DFT results

TiMoSe4 (space group Pmma), at 3 GPa by PBE+D3(BJ) -> lattice constant a 12.10 Å, lattice constant b 3.291 Å, lattice constant c 5.785 Å, density 6.627 g/cm³, mean distance to the nearest neighbour 2.514 Å, shortest distance from Ti to its first shell of neighbours 2.514 Å
TaNbCo6 (space group P-6m2, No. 187), +1.2% uniaxial strain along [0001] by PBEsol -> lattice constant a 5.083 Å, lattice constant c 4.142 Å, density 11.24 g/cm³, mean distance to the nearest neighbour 2.444 Å, shortest distance from Ta to its first shell of neighbours 2.542 Å, longest distance from Ta to its first shell of neighbours 2.583 Å